Calculations on ZrMoP (space group P-62m) with DFT (r2SCAN) yield a net magnetic moment of 0.0 μB/atom.
With r2SCAN+U+rVV10, we obtain for K2MnI6 (space group P21/c, no. 14) a density of 4.40 g/cm³.
With r2SCAN+rVV10, we obtain for CsMnHfSbTe2 (space group Cmcm, no. 63) a net magnetic moment of 0.0 μB/atom.
With hybrid DFT (HSE06), we obtain for K2WTcO6 (space group P4/mmm, no. 123) a largest atomic moment of 1.50 μB and a magnetisation of 0.00 T.